Simulation summary

1. columbite-type ZrTi2O6: DFT (r2SCAN) stabilization energy due to electron self-trapping 0.46 eV, separation between the self-trapped electron level and the bottom of the conduction band 1.16 eV, energy gain from electron self-localization on a metal or metalloid atom 0.46 eV
2. zircon LuVO4: DFT (r2SCAN) stabilization energy due to electron self-trapping 0.24 eV, separation between the self-trapped electron level and the bottom of the conduction band 1.09 eV
3. Sr2Al6O11 (Pnnm): DFT (r2SCAN) (remark: no self-trapped carrier was found) stabilization energy due to electron self-trapping 0.00 eV
4. BaTa6O16 (Amm2): DFT (r2SCAN) (remark: no self-trapped carrier was found) stabilization energy due to electron self-trapping 0.00 eV
5. alpha-SrTa2O6: DFT (r2SCAN) (remark: no self-trapped carrier was found) stabilization energy due to electron self-trapping 0.00 eV, energy gain from electron self-localization on a metal or metalloid atom 0.00 eV
6. orthorhombic perovskite LaScO3: DFT (r2SCAN) stabilization energy due to electron self-trapping 0.13 eV, separation between the self-trapped electron level and the bottom of the conduction band 0.73 eV
7. tetragonal SrHfO3: DFT (r2SCAN) (remark: no self-trapped carrier was found) stabilization energy due to electron self-trapping 0.00 eV, energy gain from electron self-localization on a metal or metalloid atom 0.00 eV
8. RbBi3O4I2 (Amm2): DFT (r2SCAN) (remark: no self-trapped carrier was found) stabilization energy due to electron self-trapping 0.00 eV, energy gain from electron self-localization on a metal or metalloid atom 0.00 eV
9. BaTe3 (P-421m): DFT (r2SCAN) (remark: no self-trapped carrier was found) stabilization energy due to electron self-trapping 0.00 eV, energy gain from electron self-localization on a metal or metalloid atom 0.00 eV
10. Hf3SnO8 (P1): DFT (r2SCAN) stabilization energy due to electron self-trapping 0.64 eV, separation between the self-trapped electron level and the bottom of the conduction band 1.91 eV, energy gain from electron self-localization on a metal or metalloid atom 0.64 eV
11. hexagonal BaAl2O4 (P63): DFT (r2SCAN) (remark: no self-trapped carrier was found) stabilization energy due to electron self-trapping 0.00 eV
12. Ca5ZnO6 (C2/m): r2SCAN+rVV10 stabilization energy due to electron self-trapping 0.56 eV, separation between the self-trapped electron level and the bottom of the conduction band 2.12 eV
13. SrZrSe3 (Pnma): DFT (r2SCAN) (remark: no self-trapped carrier was found) stabilization energy due to electron self-trapping 0.00 eV, energy gain from electron self-localization on a metal or metalloid atom 0.00 eV
14. Na4TiO4 (P-1): DFT (r2SCAN) (remark: no self-trapped carrier was found) stabilization energy due to electron self-trapping 0.00 eV, energy gain from electron self-localization on a metal or metalloid atom 0.00 eV
15. α-Ga4GeO8 (C2/m): DFT (r2SCAN) (remark: no self-trapped carrier was found) stabilization energy due to electron self-trapping 0.00 eV, energy gain from electron self-localization on a metal or metalloid atom 0.00 eV
16. BaMgO2 (P3121): DFT (r2SCAN) (remark: no self-trapped carrier was found) stabilization energy due to electron self-trapping 0.00 eV, energy gain from electron self-localization on a metal or metalloid atom 0.00 eV